Computed values

| formula | space group | system | functional | remark | result |
|---|---|---|---|---|---|
| Pt3Ag5 | R-3m | - | PET-OMAD-S (machine-learned potential) | without LO-TO splitting | highest zone-center phonon frequency 202 cm⁻¹ |
| Pb$_{3}$Sn$_{3}$S$_{2}$Se$_{4}$ | C2, #5 | - | PET-OMAD-S (machine-learned potential) | - | formation energy -0.5 eV per atom |
| ordered ZnS$_{0.5}$Se$_{0.5}$ | P3m1, #156 | uniaxial strain ε = +1.5% along [0001] | Stillinger-Weber (force field) | - | volume 22 Å³ per atom |
| ordered CaBr$_{0.5}$Cl$_{3.5}$ | P1, #1 | - | DFT (PBEsol) | - | static dielectric constant 11 |